Task: estimate the PBE+D3(BJ) result for tetradymite-type Sb₂SeTe₂ (R-3m, rhombohedral).
Answer: min. optical phonon freq. at Γ (imag. as negative) 49.54 cm-1

Q: What does rSCAN give for Ca1 Na3 Se4 Y1 (P-43m, cubic) (remark: doubtful: it includes the strain energy of another functional's geometry)?
A: The heat of formation is -1.5 eV atom⁻¹.

Q: What does r²SCAN+rVV10 give for a 2D slab of Ge1 S1?
A: The electron affinity is 3.2 eV.

Q: What does GGA-PBEsol give for a 2D slab of F2 Na1 (remark: doubtful)?
A: The a is 4.086 angstrom.

Q: What does PBE+D3(BJ) give for ReVS4 (P-6m2)?
A: The heat of formation is -0.7 eV atom⁻¹.

Task: estimate the GGA-PBEsol result for a 2D slab of Se4 Sn1 Zr1.
Answer: vacuum work function 5.8 eV

Q: What does PW91 give for Cu3 In1 O2 (R-3m, rhombohedral) (+2.4% biaxial strain in the (0001) plane)?
A: The D(E) averaged from about 0.2 eV below to about 0.2 eV above EF is 0.035 states/eV per atom, the strain energy per atom is 2.892 meV per atom and the direction-averaged in-plane stress σip (positive for tension) is 1.214 GPa.

Q: What does r²SCAN give for Zr8Mo4CN3 (P-3m1) (at 8 GPa)?
A: The cell volume per atom is 15 Å³/atom.

Q: What does PET-OMAD-S (machine-learned potential) give for Mo1 N2 Nb1 (P-3m1, trigonal) (+1% biaxial strain in the (11-20) plane)?
A: The strain energy per atom is 4.345 meV per atom and the direction-averaged in-plane stress σip (positive for tension) is 6.652 GPa.

Task: estimate the DFT-LDA result for Al4 Pt1 Zn1 (I422, tetragonal) (+0.8% uniaxial strain along [001]).
Answer: strain averaged over the two transverse directions -0.232 %

Q: What does DFT-LDA give for In2PSb (P3m1) (at 1 GPa)?
A: The D(E) averaged from about 0.2 eV below to about 0.2 eV above EF is 0.053 states/eV per atom.

Q: What does GGA-PBE give for TaSbSe5 (Pm)?
A: The mean distance d_avg of the 6 nearest atoms from the Sb site is 3.124 angstrom.